Simulation summary

AuIF6 (space group R-3) by HSE06 hybrid DFT (remark: doubtful: it includes the strain energy of another functional's geometry) => energy relative to the Immm phase 0.46 meV per atom
TaW7 (space group Cmmm) by AM05 (remark: doubtful: it includes the strain energy of another functional's geometry) => energy relative to the Immm phase 0.25 meV per atom